First-principles data

Formula & Case & Method & Remark & Result \\
\hline
the gas-phase reaction Si(NEt2)(OMe)3 → SiH(OMe)3 + EtN=CHMe & - & ωB97M(2)//PBE0-D3(BJ) & not checked against measurements & molar enthalpy of reaction, Δ_rH_m, at 298 K 145.7 kJ mol⁻¹ \\
the gas-phase protolysis MoO2Cl2 + CH3CH(CH3)OH → MoO2(CH3CH(CH3)O)Cl + HCl & - & PW6B95-D3(BJ)//ωB97X-D3(BJ) & the same calculation in ωB97M-V missed its lab check on transition metals' reaction enthalpies & H(products) − H(reactants) at 298 K -3.6 kJ mol⁻¹ \\
gas-phase reaction TeCl2 + NH3 → TeCl(NH2) + HCl & - & PBE0-D3(BJ) & not checked against measurements & molar enthalpy of reaction, Δ_rH_m, at 298 K 33.0 kJ mol⁻¹; entropy change of the reaction at 298 K and 1 bar -4 J/(mol K) \\
the gas-phase reaction iPr-dad → CH3CH(CH3)NCHCHN + CH3CHCH3 & iPr-dad: 1,4-diisopropyl-1,4-diazabutadiene & ωB97M-V//PBE0-D3(BJ) & not checked against measurements & 298 K enthalpy of reaction 320.3 kJ mol⁻¹ \\
gas-phase reaction Rh(MeCp)(CO)2 + H2 → RhH(CO)2 + MeCpH & - & CCSD(T)//PBE0-D3(BJ) & not checked against measurements & molar enthalpy of reaction, Δ_rH_m, at 298 K 189.9 kJ mol⁻¹ \\
gas-phase reaction Zn(C2H5)(acac) → Zn(C2H5) + acac & acac: acetylacetonate & ωB97M-V//PBE0-D3(BJ) & not checked against measurements & 298 K enthalpy of reaction 403.4 kJ mol⁻¹ \\
gas-phase silylation Ir(EtCp)(chd) + SiH4 → Ir(SiH3)(chd) + EtCpH & EtCpH: 1-ethylcyclopentadiene, chd: 1,3-cyclohexadiene & PW6B95-D3(BJ)//ωB97X-D3(BJ) & not checked against measurements & H(products) − H(reactants) at 298 K 209.0 kJ mol⁻¹ \\
gas-phase reaction SiHMe(OEt)2 → SiHMe(OH)(OEt) + C2H4 & - & CCSD(T)//PBE0-D3(BJ) & not checked against measurements & molar enthalpy of reaction, Δ_rH_m, at 298 K 51.8 kJ mol⁻¹ \\
the gas-phase reaction Rh(CH2CHCHCH2)Cp → Rh(CH2CHCHCH2) + Cp & - & r²SCAN+rVV10//PBE0-D3(BJ) & not checked against measurements & 298 K enthalpy of reaction 440.9 kJ mol⁻¹ \\
the gas-phase reaction Mo((CH3)3CN)2(N(CH3)2)2 → MoH((CH3)3CN)2(N(CH3)2) + CH3NCH2 & - & r²SCAN-D4//PBE0-D3(BJ) & not checked against measurements & 298 K enthalpy of reaction 158.4 kJ mol⁻¹ \\
gas-phase reaction Ru(CH2CHCHCH2)(PhEt) → Ru(CH2CHCHCH2) + PhEt & PhEt: ethylbenzene & optB88-vdW//PBE0-D3(BJ) & not checked against measurements & 298 K enthalpy of reaction 294.8 kJ mol⁻¹ \\
gas-phase reaction TiBr4 + HCOOH → Ti(HCOO)Br3 + HBr & - & PBE0-D3(BJ)//ωB97X-D3(BJ) & the same calculation in ωB97M-V missed its lab check on transition metals' reaction enthalpies & H(products) − H(reactants) at 298 K 28.9 kJ mol⁻¹ \\
gas-phase silyl group transfer between Al(CH3)2Cl and SiH4 producing Al(SiH3)(CH3)2 and HCl & - & r²SCAN-D4//ωB97X-D3(BJ) & not checked against measurements & H(products) − H(reactants) at 298 K 172.1 kJ mol⁻¹ \\
gas-phase reaction cyclo[C(CH(CH3)2)CH2CH2CH(CH3)CH2CH] → cyclo[C(C(CH2)(CH3))CH2CH2CH(CH3)CH2CH] + H2 & - & PBE0-D3(BJ) & not checked against measurements & 298 K enthalpy of reaction 118.6 kJ mol⁻¹; Δ_rS(298 K, 1 bar) 118 J/(mol K) \\
gas-phase reaction Ru(EtCp)(dmpd) → Ru(dmpd) + EtCp & dmpd: 2,4-dimethylpentadienyl & r²SCAN+rVV10//PBE0-D3(BJ) & not checked against measurements & 298 K enthalpy of reaction 498.7 kJ mol⁻¹ \\
gas-phase reaction ZrCl3(OiPr) → ZrCl3(OH) + propene & - & CCSD(T)//PBE0-D3(BJ) & not checked against measurements & molar enthalpy of reaction, Δ_rH_m, at 298 K 81.0 kJ mol⁻¹ \\
gas-phase protolysis WOCl4 + (CH3)3CNH2 → WO((CH3)3CNH)Cl3 + HCl & - & r²SCAN-D4//ωB97X-D3(BJ) & the same calculation in ωB97M-V missed its lab check on transition metals' reaction enthalpies & H(products) − H(reactants) at 298 K -10.1 kJ mol⁻¹ \\
gas-phase reaction P(NiPr2)3 → P(NHiPr)(NiPr2)2 + propene & - & ωB97M-V//PBE0-D3(BJ) & not checked against measurements & molar enthalpy of reaction, Δ_rH_m, at 298 K 43.8 kJ mol⁻¹; reaction Gibbs energy, Δ_rG, at T = 298 K and p = 1 bar -19 kJ mol⁻¹; reaction Gibbs energy, Δ_rG, at T = 500 K and p = 1 bar -61 kJ mol⁻¹; reaction Gibbs energy, Δ_rG, at T = 700 K and p = 1 bar -102 kJ mol⁻¹ \\
gas-phase reaction CH2CHCCH → CHCHCCH + H & - & r²SCAN-D4//PBE0-D3(BJ) & not checked against measurements & 298 K enthalpy of reaction 451.4 kJ mol⁻¹ \\
the gas-phase reaction cyclo[C(CH2CH3)CH2CH2CH2CH2CH] → cyclo[C(CHCH2)CH2CH2CH2CH2CH] + H2 & - & RPBE//PBE0-D3(BJ) & not checked against measurements & 298 K enthalpy of reaction 90.0 kJ mol⁻¹ \\
the gas-phase reaction Al(NMe2)3 + HF → AlF(NMe2)2 + HNMe2 & - & ωB97M(2)//PBE0-D3(BJ) & not checked against measurements & molar enthalpy of reaction, Δ_rH_m, at 298 K -101.1 kJ mol⁻¹ \\
exchange reaction MoF6(g) + BCl3(g) → MoClF5(g) + BCl2F(g) & - & PBE0-D3(BJ)//ωB97X-D3(BJ) & not checked against measurements & H(products) − H(reactants) at 298 K -32.5 kJ mol⁻¹ \\
gas-phase reaction NbF5 → NbF4 + F & - & r²SCAN-D4//PBE0-D3(BJ) & not checked against measurements & 298 K enthalpy of reaction 535.6 kJ mol⁻¹ \\
gas-phase reaction Nb(N(CH3)2)5 → NbH(N(CH3)2)4 + CH3NCH2 & - & rev-vdW-DF2//PBE0-D3(BJ) & not checked against measurements & 298 K enthalpy of reaction 151.8 kJ mol⁻¹ \\